4H-SiC, point defect Be_C, 4H polytype, charge +3, spin 1/2, on the quasi-cubic site of C, about C1 symmetry, nucleus: C with 1 Be at 1.83 Å and 4 Si at 1.89 to 1.95 Å, 4.94 Å from the atom with the most spin; r2SCAN on HSE06 geometries (remark: in a test radical the isotropic part was over 25% off the all-electron value); isotropic ¹³C hyperfine coupling a: 41.4 MHz; axial ¹³C hyperfine coupling b (A∥ = a + 2b): 6.75 MHz
TiSi2 (space group P6222), C40 structure, in shear on (0001) along [-12-10], other stresses relaxed; r2SCAN (remark: past the first instability in r2SCAN); distance between the Si-Si neighbours that the load stretches most (at 27% shear strain): 2.767 Å; distance between the Si-Si neighbours that the load stretches most (at 28% shear strain): 2.801 Å; distance between the Si-Si neighbours that the load stretches most (at 28.9% shear strain): 2.831 Å; distance between the Si-Si neighbours that the load stretches most (at 29.8% shear strain): 2.884 Å; distance between the Si-Si neighbours that the load stretches most (at 31.5% shear strain): 2.967 Å